Simulation summary

Pb2TeSe (R-3m) was studied in HSE06+D3, where its magnetic moment equals 0.00 μB/atom.

Within r2SCAN+rVV10, Bi2SrS4 (R-3m) is found to have a magnetic moment of 0.00 μB/atom.

Within a learned potential, harmonic, on a structure that the potential relaxed and DFT didn't, InMg2SbN4 (Pmn2_1) is found to have a MLIP-predicted lowest ω_opt(Γ) (< 0 if imaginary) of 91 1/cm, a maximum phonon frequency at Γ from a machine-learned interatomic potential (no NAC) of 725 1/cm, a lowest cell-doubling zone-boundary phonon frequency (MLIP, imaginary modes shown as negative) of 74 1/cm, an imaginary soft-mode frequency from an ML potential (most negative value, 0 if none) of 0 1/cm, a highest phonon wavenumber calculated with a machine-learning force field of 780 1/cm and an average phonon frequency from a machine-learning interatomic potential of 399 1/cm.

Pt3Ca2O8 (R-3m) was studied in r²SCAN, where its magnetic moment equals 0.00 μB/atom.

rock-salt YS (Fm-3m) was studied in r²SCAN, where its formation energy from the elements equals -2.27 eV/atom.

Within HSE06, CaMgZnP2 (P3m1) is found to have a magnetic moment of 0.00 μB/atom.

SrZnAsF (P4/nmm) was studied in r2SCAN+rVV10, where its static relative permittivity equals 15.1.

WTi3C4 (P4/mmm) was studied in r²SCAN, where its cell volume per atom equals 10.1 Å³ per atom.

Within r2SCAN+rVV10, Pb3O2F2 (Immm) is found to have a density ρ of 8.81 g/cm^3 and a crystal binding energy relative to isolated atoms of 4.09 eV/atom.

Within HSE06, Be2K3F7 (C2) is found to have a calculated minimum direct energy gap of 9.39 eV.

Within r²SCAN, monoclinic copper difluoride (P2_1/c) is found to have a magnetic moment of 0.00 μB/atom.

Within r²SCAN, sodium hexafluoroarsenate(V) (P1) is found to have a magnetic moment of 0.00 μB/atom.

SrSbSeF (P2_1/m) was studied in r2SCAN+rVV10, where its magnetic moment equals 0.00 μB/atom.

Na3RbHF3 (Pm-3m) was studied in r2SCAN+rVV10, where its formation energy from the elements equals -2.15 eV/atom.

Within r2SCAN with independent particles and r2SCAN's gap, Ag2RbHS2 (I4mm) is found to have an ion-clamped dielectric constant within the independent-particle approximation (IPA) of 5.61 and a spread of the absorption onset energy E_onset between polarisations of 0.04 eV.

Within r2SCAN, from the Fermi surface, MnNiCuGe2 (Pmma) is found to have an average Drude plasma frequency of 4.78 eV.